First-principles data

gas-phase dissociation GeH2(NMe3) → GeH2 + NMe3 / B2GP-PLYP-D3(BJ)//ωB97X-D3(BJ) (remark: not checked against measurements) / ΔE_diss(0 K): 1.26 eV
gas-phase Si(SiCl3)Cl2 fragmenting into Si(SiCl3)Cl and atomic chlorine / r²SCAN-D4//ωB97X-D3(BJ) (remark: not checked against measurements) / ΔE_diss(0 K): 3.75 eV
gas-phase MoClBr3 fragmenting into MoClBr2 and atomic bromine / r²SCAN-D4//ωB97X-D3(BJ) (remark: not checked against measurements) / ΔE_diss(0 K): 3.11 eV
gas-phase dissociation TeEtCl → TeEt + Cl / PBE0-D3(BJ)//ωB97X-D3(BJ) (remark: not checked against measurements) / ΔE_diss(0 K): 2.70 eV
the gas-phase dissociation TeHEt → TeH + C2H5 / PBE0-D3(BJ)//ωB97X-D3(BJ) (remark: not checked against measurements) / ΔE_diss(0 K): 2.10 eV
the gas-phase dissociation MnO2 → MnO + O / ωB97M-V//ωB97X-D3(BJ) (remark: not checked against measurements; unsure, as CCSD(T) disagrees) / ΔE_diss(0 K): 3.87 eV
CH2FCH=CH2 → CHFCHCH2 + H (gas phase), parent molecule: 3-fluoropropene / CCSD(T)//ωB97X-D3(BJ) (remark: not checked against measurements) / ΔE_diss(0 K): 3.59 eV
gas-phase atomization of ZrI to Zr + I / ωB97M-V//ωB97X-D3(BJ) (remark: not checked against measurements; includes a large, rough spin-orbit shift; a ground state's spin is unsure; an atom's spin-orbit lowering may be too small) / ΔE_diss(0 K): 3.12 eV
the gas-phase dissociation CH2SiH3 → SiH3CH + H, parent molecule: silylmethyl radical / r²SCAN-D4//ωB97X-D3(BJ) (remark: not checked against measurements) / ΔE_diss(0 K): 4.32 eV
gas-phase WO(NH2)2 fragmenting into W(NH2)2 and atomic oxygen / B2GP-PLYP-D3(BJ)//ωB97X-D3(BJ) (remark: not checked against measurements; a ground state's spin is unsure) / ΔE_diss(0 K): 8.30 eV
the gas-phase dissociation BaMe → Ba + CH3 / PBE0-D3(BJ)//ωB97X-D3(BJ) (remark: not checked against measurements) / ΔE_diss(0 K): 1.92 eV
gas-phase atomization of RuF to Ru + F / ωB97M-V//ωB97X-D3(BJ) (remark: not checked against measurements; includes a large, rough spin-orbit shift; an atom's spin-orbit lowering may be too small) / ΔE_diss(0 K): 4.55 eV
gas-phase PO(OH)2 fragmenting into P(OH)2 and atomic oxygen / ωB97M-V//ωB97X-D3(BJ) (remark: not checked against measurements) / ΔE_diss(0 K): 5.33 eV
the gas-phase dissociation AsI3 → AsI2 + I / CCSD(T)//ωB97X-D3(BJ) (remark: not checked against measurements) / ΔE_diss(0 K): 1.79 eV
gas-phase dissociation SiCl3(OSiMe3) → SiCl2(OSiMe3) + Cl / r²SCAN-D4//ωB97X-D3(BJ) (remark: not checked against measurements) / ΔE_diss(0 K): 4.70 eV
gas-phase dissociation BMe2(OCH2CF3) → BMe2 + OCH2CF3 / PBE0-D3(BJ)//ωB97X-D3(BJ) (remark: not checked against measurements) / ΔE_diss(0 K): 5.66 eV
the gas-phase dissociation PMe2(OtBu) → PMe(OtBu) + CH3 / PBE0-D3(BJ)//ωB97X-D3(BJ) (remark: not checked against measurements) / ΔE_diss(0 K): 2.94 eV
gas-phase dissociation Si(nPr)F3 → SiF3 + nPr / ωB97M-V//ωB97X-D3(BJ) (remark: not checked against measurements) / ΔE_diss(0 K): 4.26 eV
gas-phase dissociation GaCl2(NEt2) → GaCl(NEt2) + Cl / ωB97M-V//ωB97X-D3(BJ) (remark: not checked against measurements) / ΔE_diss(0 K): 4.35 eV
gas-phase dissociation GeMeBr3 → GeMeBr2 + Br / CCSD(T)//ωB97X-D3(BJ) (remark: not checked against measurements) / ΔE_diss(0 K): 3.37 eV
gas-phase dissociation SiMe2(OH) → SiMe2 + OH / CCSD(T)//ωB97X-D3(BJ) (remark: not checked against measurements) / ΔE_diss(0 K): 4.29 eV
gas-phase dissociation GeEtCl2 → GeCl2 + C2H5 / r²SCAN-D4//ωB97X-D3(BJ) (remark: not checked against measurements) / ΔE_diss(0 K): 1.12 eV
gas-phase MoH2Cl3 fragmenting into MoHCl3 and atomic hydrogen / B2GP-PLYP-D3(BJ)//ωB97X-D3(BJ) (remark: not checked against measurements) / ΔE_diss(0 K): 1.86 eV
gas-phase dissociation BMe2(PH3) → BMe(PH3) + CH3 / PBE0-D3(BJ)//ωB97X-D3(BJ) (remark: not checked against measurements; a ground state's spin is unsure) / ΔE_diss(0 K): 3.84 eV
gas-phase dissociation SiCl3(dmp) → SiCl3 + dmp, dmp: 3-dimethylaminopropyl / r²SCAN-D4//ωB97X-D3(BJ) (remark: not checked against measurements) / ΔE_diss(0 K): 3.57 eV
the gas-phase dissociation TiOBr → TiBr + O / B2GP-PLYP-D3(BJ)//ωB97X-D3(BJ) (remark: not checked against measurements) / ΔE_diss(0 K): 7.20 eV
gas-phase dissociation SiMe2I2 → SiMe2I + I / r²SCAN-D4//ωB97X-D3(BJ) (remark: not checked against measurements) / ΔE_diss(0 K): 3.17 eV
gas-phase SiH2ClI fragmenting into SiH2I and atomic chlorine / ωB97M-V//ωB97X-D3(BJ) (remark: not checked against measurements) / ΔE_diss(0 K): 4.64 eV
gas-phase MoO2ClBr fragmenting into MoO2Cl and atomic bromine / r²SCAN-D4//ωB97X-D3(BJ) (remark: not checked against measurements) / ΔE_diss(0 K): 3.79 eV
the gas-phase dissociation SiH2(NEt2)2 → SiH2(NEt2) + NEt2 / r²SCAN-D4//ωB97X-D3(BJ) (remark: not checked against measurements) / ΔE_diss(0 K): 3.55 eV
gas-phase dissociation Hdmpd → dmpd + H, parent molecule: 2,4-dimethyl-1,3-pentadiene, dmpd: 2,4-dimethylpentadienyl radical / r²SCAN-D4//ωB97X-D3(BJ) (remark: not checked against measurements) / ΔE_diss(0 K): 3.26 eV
gas-phase dissociation BiMe2 → BiMe + CH3 / PBE0-D3(BJ)//ωB97X-D3(BJ) (remark: not checked against measurements) / ΔE_diss(0 K): 1.78 eV